First-principles data

| crystal | space group | case | theory | remark | result |
|---|---|---|---|---|---|
| aqueous conversion of [Pb(C6H5O7)(H2O)2]⁻ (roughly square pyramidal, singlet, ligand bound by 1 alcohol OH and 2 carboxyl O, protonated at coordinated alcohol O) to [Pb(C6H5O7)(H2O)]⁻ (seesaw, singlet, ligand bound by 1 alcohol OH and 2 carboxyl O, protonated at coordinated alcohol O) | - | balanced by liquid water; ligand, in any protonation state: citrate | ωB97M-V/SMD//B3LYP-D4 with no outer waters | not checked against measurements | standard Gibbs energy change at 25 °C -3.1 kJ/mol |
| the gas-phase dissociative electron attachment e⁻ + CH2Ph → C7H6⁻ (SMILES [CH]c1ccccc1) + H | - | parent molecule: benzyl radical | B2GP-PLYP-D3(BJ)//ωB97X-D3(BJ) | not checked against measurements; spin-contaminated | thermochemical threshold energy at 0 K 3.53 eV |
| InGaZnO4 in a low-density amorphous state at 4.75 g/cm³ | - | O atom (bonded to 1 In and 2 Ga; 2.59 Å from the defect) at interstitial H (charge -1; as H on metal; nearest metals Ga at 1.7 Å, Zn at 1.8 Å, Ga at 3.1 Å, In at 3.4 Å and In at 3.5 Å) | DFT-r2SCAN | not checked against measurements; a learned potential made the glass; usually not the lowest form at this charge; without the cell's charged background, about 0.2 eV higher per unit of positive charge; with the core hole its sign may differ | initial-state O 1s binding-energy shift (relative to its element's mean in the defect-free film) -0.12 eV; initial-state O 1s binding-energy shift (relative to the same atom without the defect) -0.68 eV |
| reaction Ta(N(CH3)2)N* → TaN* + N(CH3)2* on N-terminated ε-TaN(10-11) | - | - | harmonic transition-state theory on r2SCAN+rVV10//rev-vdW-DF2 | the same calculation in rev-vdW-DF2 missed its lab check on barriers; may include the slab's own magnetism | log10 of the forward rate constant in s⁻¹ (200 °C) 5.5; log10 of the forward rate constant in s⁻¹ (300 °C) 6.7; log10 of the forward rate constant in s⁻¹ (400 °C) 7.5; log10 of the backward rate constant in s⁻¹ (300 °C, per site at unit coverages) 9.0 |
| dissociation of gaseous Bi(NH2)2 into Bi(NH2) and NH2 | - | - | PBE0-D3(BJ)//ωB97X-D3(BJ) | not checked against measurements | bond dissociation energy at 0 K 1.93 eV |
| Ir | Fm-3m | free-standing 0.67 nm thick (111) film, 3 layers of atoms, upper face decorated with ordered nitrogen adatoms at an areal density of 7.8 nm⁻² | PBEsol on rescaled r2SCAN geometries | not checked against measurements | adsorption energy per N atom (against ½ N2, negative if bound, without zero-point energy) -0.03 eV |
| hydroxylated α-quartz SiO2(0001) (9.7 geminal silanols/nm²) | - | etch step (*O)SiF3 + PF5(g) → *OPF4 + SiF4(g) (PF5 breaking the last Si-O back bond; once the site has reacted with 1 HF), lateral cell size: 1.44 nm² | RPBE//r2SCAN+rVV10 | not checked against measurements; includes a rearrangement after desorption; other bonds change too | desorption energy of the gaseous product -3.69 eV |
| gaseous RuBr4 | - | - | PBE0-D3(BJ) | - | energy of the quintet relative to the singlet 8.8 kJ/mol; energy of the triplet relative to the singlet 20.9 kJ/mol |
| isolated Cu adatom on H-terminated Ge(100)-(2×1) (one H per dimer atom) | - | - | r2SCAN+rVV10 | the adatom is metastable, as it's lower once it enters or rearranges the surface | distance to the nearest H atom (at its lowest site) 1.65 Å; height above the clean surface's outermost atom (at its lowest site) -1.87 Å; Bader charge (at its lowest site) 0.25 e; magnitude of its Hirshfeld spin moment (at its lowest site) 0.09 μB |
| H/Ru(0001) (θ = 1 ML, fcc hollows) | - | reaction MoO2Cl2 → MoO2Cl* + Cl*, 1.01 nm² periodic slab model | r2SCAN+rVV10 | not checked against measurements | reaction energy (from the separated reactants to the adsorbed products, with the surface annealed) -0.41 eV |
| the first intermediate in the aqueous cleavage of the Hf-O bond of Hf(OH)3-OY(OH)2(H2O) (a cluster model of doped or mixed HfO2) by HF2⁻ | - | 3 further explicit waters, etchant at 1 mol/L, a path on which the metal first binds the new group; at this point: with the bond whole and a new group other than water on the metal | B3LYP-D4/C-PCM | - | Hf-O distance (bond to the leaving group) 2.193 Å; Hf-F distance (new bond) 2.052 Å; angle between the new bond and the bond to the leaving group 86 degrees |
| bare Cu(111) | - | tetrakis(dimethylamido)hafnium adsorbed on a full inhibitor layer of acetylacetone (enol) (bound by Hacac → C5H7O2* + ½ H2; 2.7 per nm²), 1.48 nm² cell | transition-state theory on rev-vdW-DF2//r2SCAN+rVV10 | not checked against measurements; includes a rearrangement of the surface; the inhibitors move aside, over an unknown barrier; with estimated vibrations | Arrhenius activation energy of molecular desorption (250 °C) 1.04 eV; log10 of the rate constant of molecular desorption in s⁻¹ (150 °C) 9.8; log10 of the rate constant of molecular desorption in s⁻¹ (250 °C) 12.2 |
| Si substituting for Al at the Al3Sc(111)/Ti-terminated TiN(111) coincidence interface | - | area per solute 0.87 nm², supercell with 1:4 surface cells, rotation angle 0°, in-plane strains in TiN of -3.4% and -3.4% | DFT-r2SCAN | this method missed its lab check; an idealized interface, with no sites tried inside the TiN; the conductor would break within itself first | Rice-Wang change in the work of separation per solute atom (negative if embrittling) (solute on the Al3Sc fracture surface) -0.19 eV; change in the work of separation per area (solute on the Al3Sc fracture surface) -0.04 J/m² |
| H3O⁺-promoted hydrolysis of the Si–F bond of SiH3-F in aqueous acid | - | 3 additional explicit water molecules, 1 M etchant, associative mechanism | ωB97M-V/SMD//B3LYP-D4 | this method missed its lab check; probably too high, as the hydronium must stay beside the bond | Gibbs energy of the reactant complex relative to the separated reactants (25 °C) 30.4 kJ/mol; Gibbs energy of the intermediate relative to the separated reactants (adduct, 25 °C) 45.4 kJ/mol; Gibbs energy of the second transition state relative to the separated reactants (Si-F breaks and H transfer, 25 °C) 72.1 kJ/mol; Gibbs energy of the product complex relative to the separated reactants (25 °C) 62.5 kJ/mol |
| LaGa6 | P4/nbm | r2SCAN-optimized geometry | LAK | - | mean Fermi velocity 9.69 ×10⁵ m/s |
| the reaction N2H4* → 2 NH2* on Mo(110) precovered with 6.2 Br per nm² | - | 1.12 nm² cell | harmonic transition-state theory on rev-vdW-DF2 | this method missed its lab check on clean surfaces' barriers; any barrier to entering the layer is left out | log10 of the reaction probability per collision from the gas (300 °C, if the layer doesn't block it) 0.0 |